Simulation summary

Q: What does HSE06 ΔSCF on r²SCAN+rVV10 geometries give for a C atom (in a molecule with no bond to the surface; bonded to 3 H and Si; one of 6 alike) of intact adsorbed SiMe3(NHSiMe3) on amorphous SiO2 surface with OH at an areal density of 4.1 nm⁻² (surface coverage 0.69 nm⁻²) (remark: its lab check passed, but had no case like this; one small patch, and a learned potential made the glass; the surface is metastable, as it has a lower form)?
A: The C 1s core ionization energy (relative to the vacuum level of the surface with no adsorbate, calibrated using one experimental peak) is 289.38 eV.

Task: estimate the r²SCAN ΔSCF on r²SCAN+rVV10 geometries result for a C atom (bonded to 2 H and 2 C; 1.5 Å above the adsorbate-free surface's top heavy atom) of intact adsorbed butanal on Ru(0001)-(2×2) with 0.25 ML of O in hcp sites (surface coverage 0.99 nm⁻²) (remark: its lab check passed, but had no case like this).
Answer: C 1s binding energy (referenced to the Fermi level, calibrated to one measured line) 284.25 eV

Q: What does PBEsol ΔSCF on r²SCAN+rVV10 geometries give for a C atom (bonded to 3 H and Pt) of intact adsorbed Pt(MeCp)Me3 on bare Mo(110) (coverage 0.89 per nm²) (remark: its lab check passed, but had no case like this; partly dissociated, with a bond stretched by over 18%)?
A: The C 1s binding energy (referenced to the Fermi level, calibrated to one measured line) is 283.50 eV.

Task: estimate the PBEsol ΔSCF on r²SCAN+rVV10 geometries result for a C atom (bonded to 2 H and 2 C; one of 2 alike) of intact adsorbed BuOH on amorphous HfO2 with 6.7 OH per nm² (coverage 0.84 per nm²) (remark: its lab check passed, but had no case like this; one small patch, and a learned potential made the glass).
Answer: C 1s core ionization energy (relative to the vacuum level of the surface with no adsorbate, calibrated using one experimental peak) 289.58 eV